First-principles data

## TS2 for aqueous cleavage of the Al-O bond of AlCl2(H2O)-OAl(OH)2(H2O) (Al2O3 cluster model) by H2O2 with its O-O bond intact, 3 further explicit waters, etchant at 1 mol/L, a path on which the metal first binds the new group; at this point: Al-O breaks
ωB97M-V/SMD//B3LYP-D4 results
Al-O WBO (bond to leaving group): 0.13
central Al atomic charge (IAO): 1.21 e
IAO partial charge of the leaving oxygen atom: -0.88 e